## bare W(110), ordered monolayer of the phosphonic acid C6H7O3P (R-PO(OH)2 → RPO3* + H2, R = phenyl), 4.72 molecules per nm², 2 per cell
rev-vdW-DF2 results
mean number of adsorbate–substrate bonds: 3 per molecule
average length of the bonds between the molecule's oxygen and surface tungsten: 2.05 Å

## clean TiN(100) surface, ordered monolayer of the carboxylic acid C7H6O2 (R-COOH → RCOO* + ½ H2, R = phenyl), 3.2 molecules per nm², 2 per cell
rev-vdW-DF2 results
mean number of adsorbate–substrate bonds: 2 per molecule
average length of the bonds between the molecule's oxygen and surface titanium: 2.07 Å

## clean molybdenum (110) surface, ordered monolayer of the amine C6H7N (R-NH2 → RNH2*, R = phenyl), 4.09 molecules per nm², 2 per cell
rev-vdW-DF2 results
mean number of adsorbate–substrate bonds: 3 per molecule
average length of the bonds between the molecule's nitrogen and surface molybdenum: 2.40 Å
average length of the bonds between the molecule's carbon and surface molybdenum: 2.40 Å

## clean copper (111) surface, ordered monolayer of the phosphonic acid C12H11O3P (R-PO(OH)2 → RPO3H* + ½ H2, R = biphenyl-4-yl), 4.55 molecules per nm², 2 per cell
rev-vdW-DF2 results
mean number of adsorbate–substrate bonds: 3 per molecule
average length of the bonds between the molecule's oxygen and surface copper: 2.20 Å